Calculations on Pt substituting for Ag in φ-AgIn2 (I4/mcm) (1 in 8) with PET-OMat-S (machine-learned potential) yield an energy of substitution of -1.01 eV. With r²SCAN, we obtain for a Ga_Sn center (6-fold site) in Pt2AuSn4 (R-3m, #166) (on 1 of 16 sublattice sites) a density of electronic states g(E) within roughly 0.4 eV on either side of the Fermi level of 0.327 states/eV per atom. Calculations on Hf2ZrC2N(11-20) surface (P3m1, #156) (9.8 Å thick film) with r2SCAN+SOC yield a workfunction of 3.23 eV. With PET-OMAD-S (machine-learned potential), we obtain for La2Au(001) surface (Pnma, #62) (9.4 Å thick film) a specific surface energy of 0.77 J m-2. With LDA, we obtain for a Ga_Zn center (site 2 of 3) in ordered Cd0.5Zn0.5S0.5Se0.5 (Pmm2, #25) (on 1 of 6 sublattice sites) (remark: doubtful: it includes the strain energy of another functional's geometry) an energy of substitution of 1.25 eV. With vdW-DF-cx, we obtain for a Ga_Fe center in FeIrO4 (I41md, #109) (on 1 of 4 sublattice sites) (remark: doubtful: it includes the strain energy of another functional's geometry) an energy of substitution of -0.65 eV. With HSE, we obtain for MgCd5Te6(010) surface (Cm, #8) (13.7 Å thick film) a calculated bandgap of 2.20 eV. Calculations on the (010) surface of Li2NbO3 (C2/m) (4.4 Å film) with HSE yield a nearest-neighbor distance averaged over all atoms of 1.920 angstrom, a film thickness (nucleus to nucleus) of 3.203 angstrom and a shortest interatomic distance of 1.855 angstrom. With HSE, we obtain for the (100) surface of YFe4Ge2 (P42/mnm) (3.6 Å film) (remark: doubtful: it includes the strain energy of another functional's geometry) a specific surface energy of 1.62 J m-2. Calculations on MoRu4Al3 (I4/mmm) with GGA-PBEsol (remark: without LO-TO splitting) yield a maximum zone-center phonon frequency (no LO-TO splitting) of 378 cm-1. Calculations on MnFe2F8(101) surface (I-42m, #121) (8.7 Å thick film) with BEEF-vdW (remark: not the ground state; doubtful: it includes the strain energy of another functional's geometry) yield a specific surface energy of 0.41 J m-2. With GGA-PBEsol, we obtain for La3AgAu (Cmcm, #63) a density of electronic states g(E) within roughly 0.4 eV on either side of the Fermi level of 1.074 states/eV per atom, a G_H of 20.19 GPa, an aggregate Young's modulus Y (VRH) of 52.97 GPa, an ω_max(Γ) of the simulation cell of 125.4 cm-1, a ΔH_mix relative to La3Au2 (I4/mmm) and La3Ag2 (I4/mmm) of -0.316 meV/atom and a ν (Hill average) of 0.312. With optB86b-vdW, we obtain for a Ta_Y center in Mg2Y (I41/amd, #141) (on 1 of 8 sublattice sites) (remark: doubtful: it includes the strain energy of another functional's geometry) an energy of substitution of 1.75 eV. Calculations on V4Rh(001) surface (C2/m, #12) (10.5 Å thick film) with HISS yield a calculated bandgap of 0.00 eV. Calculations on Ba2AuN2 (P-1, #2) with rev-vdW-DF2 yield a density of electronic states g(E) within roughly 0.4 eV on either side of the Fermi level of 0.542 states/eV per atom. With LDA, we obtain for a (100)-oriented slab of K2NaNbSe4 (around 12 Å in thickness, indices relative to the ordered structure's axes, outermost Se exchanged for S) an E_vac − E_CBM of 4.02 eV.